Calculated properties

Compound & Symmetry & System & Method & Minimum O-Ir distance [Å] & Displacement of O from the ideal lattice site [Å] \\
\hline
Ir & No. 225 & Al-O complex (substitutional Al and off-center substitutional O on two Ir sites), 108-site supercell, 4.57 Å apart, on lattice sites 3.85 Å apart, sharing no host neighbours, O beside 3 Ir & r²SCAN & 2.00 & 1.11 \\